Calculated properties

Task: estimate the the study of adsorption in HSE06 (starting from r²SCAN's structures) result for the tetragonal SnAl$_2$ZnAs$_4$ (102) surface [I$\bar{4}$2m, #121].
Answer: adsorption energy E$_{ads}$ of H at the HSE06 level -0.14 eV

Q: What does the study of adsorption in HSE06 (starting from r²SCAN's structures) give for the (111) surface of NiB [Cmcm]?
A: The adsorption energy E$_{ads}$ of H at the HSE06 level is -0.46 eV, the ΔE$_{ads}$(CO) at the HSE06 level is -1.14 eV and the HSE06 adsorption energy of H relative to that of CO is 0.69 eV.

Q: What does the study of adsorption in HSE06 (starting from r²SCAN's structures) give for the tetragonal W$_3$Ge (001) surface [P4/nmm, #129]?
A: The adsorption energy E$_{ads}$ of H at the HSE06 level is -0.08 eV.

Q: What does the study of adsorption in HSE06 (starting from r²SCAN's structures) give for the orthorhombic RuTiCl$_6$ (110) surface [Fdd2, #43]?
A: The adsorption energy E$_{ads}$ of H at the HSE06 level is -0.42 eV, the ΔE$_{ads}$(CO) at the HSE06 level is -2.25 eV and the HSE06 adsorption energy of H relative to that of CO is 1.83 eV.

Q: What does the study of adsorption in HSE06 (starting from r²SCAN's structures) give for the monoclinic Al$_2$Ga$_4$O$_9$ (100) surface [C2/m, #12] (remark: at this coverage)?
A: The adsorption energy E$_{ads}$ of H at the HSE06 level is 1.73 eV.

Task: estimate the the study of adsorption in HSE06 (starting from r²SCAN's structures) result for the trigonal Al$_2$Ni$_3$Ti (01$\bar{1}$2) surface [P$\bar{3}$m1, #164].
Answer: adsorption energy E$_{ads}$ of H at the HSE06 level -1.03 eV, adsorption energy E$_{ads}$ of N at the HSE06 level -1.90 eV and hydrogen adsorption energy minus nitrogen adsorption energy with the HSE06 hybrid functional 0.87 eV

Task: estimate the the study of adsorption in HSE06 (starting from r²SCAN's structures) result for the triclinic Pt$_8$Ge$_5$As$_3$Se$_8$ (001) surface [P1, #1] (remark: on one of two sides that nearly tie).
Answer: adsorption energy E$_{ads}$ of H at the HSE06 level -0.29 eV, adsorption energy E$_{ads}$ of S at the HSE06 level 0.93 eV and hydrogen adsorption energy minus sulfur adsorption energy with the HSE06 hybrid functional -1.22 eV

Q: What does the study of adsorption in HSE06 (starting from r²SCAN's structures) give for the orthorhombic Hf$_5$Ge$_4$ (010) surface [Pnma, #62]?
A: The adsorption energy E$_{ads}$ of H at the HSE06 level is -1.20 eV, the adsorption energy E$_{ads}$ of N at the HSE06 level is -2.01 eV and the hydrogen adsorption energy minus nitrogen adsorption energy with the HSE06 hybrid functional is 0.80 eV.

Task: estimate the the study of adsorption in HSE06 (starting from r²SCAN's structures) result for the trigonal Al$_2$SrC$_2$ (01$\bar{1}$1) surface [P$\bar{3}$m1, #164] (slab: large) (remark: at this coverage).
Answer: adsorption energy E$_{ads}$ of H at the HSE06 level 0.02 eV

Task: estimate the the study of adsorption in HSE06 (starting from r²SCAN's structures) result for the tetragonal VZn$_2$F$_6$ (101) surface [P4$_2$/mnm, #136] (slab: large).
Answer: adsorption energy E$_{ads}$ of H at the HSE06 level 0.39 eV

Task: estimate the the study of adsorption in HSE06 (starting from r²SCAN's structures) result for the (10-10) surface of 2H-BaMnO3 [P63/mmc].
Answer: adsorption energy E$_{ads}$ of H at the HSE06 level -0.49 eV

Q: What does the study of adsorption in HSE06 (starting from r²SCAN's structures) give for the tetragonal CuNiH (001) surface [P4/mmm, #123]?
A: The adsorption energy E$_{ads}$ of H at the HSE06 level is -0.35 eV.

Task: estimate the the study of adsorption in HSE06 (starting from r²SCAN's structures) result for the (010) surface of Ga3AlTa2Sb2O16 [P1].
Answer: adsorption energy E$_{ads}$ of H at the HSE06 level -0.54 eV

Task: estimate the the study of adsorption in HSE06 (starting from r²SCAN+rVV10's structures) result for the orthorhombic VK$_2$SbSe$_2$S$_3$ (011) surface [Pnma, #62] (slab: large).
Answer: adsorption energy E$_{ads}$ of H at the HSE06 level -0.29 eV

Q: What does the study of adsorption in HSE06 (starting from r²SCAN's structures) give for the (100) surface of Mn5O8 [C2/m] (slab: large)?
A: The adsorption energy E$_{ads}$ of H at the HSE06 level is 0.03 eV.

Task: estimate the the study of adsorption in HSE06 (starting from r²SCAN's structures) result for the (01-12) surface of CaMgAl4C4 [P-3m1] (slab: large).
Answer: adsorption energy E$_{ads}$ of H at the HSE06 level -0.10 eV

Q: What does the study of adsorption in HSE06 (starting from r²SCAN's structures) give for the (001) surface of CuAg5Zn4Ga2 [Pmm2]?
A: The adsorption energy E$_{ads}$ of H at the HSE06 level is 0.11 eV, the ΔE$_{ads}$(CO) at the HSE06 level is -0.49 eV and the HSE06 adsorption energy of H relative to that of CO is 0.60 eV.

Task: estimate the the study of adsorption in HSE06 (starting from r²SCAN's structures) result for the trigonal Sn$_{10}$Au$_4$Pd$_{11}$IrSb$_6$ (10$\bar{1}$0) surface [P$\bar{3}$m1, #164].
Answer: adsorption energy E$_{ads}$ of H at the HSE06 level -0.31 eV

Q: What does the study of adsorption in HSE06 (starting from r²SCAN's structures) give for a (001) slab of tetragonal tantalum digermanide (TaGe$_2$) [I4/mmm, #139]?
A: The adsorption energy E$_{ads}$ of H at the HSE06 level is -0.27 eV, the adsorption energy E$_{ads}$ of Cl at the HSE06 level is -0.89 eV and the hydrogen adsorption energy minus chlorine adsorption energy with the HSE06 hybrid functional is 0.63 eV.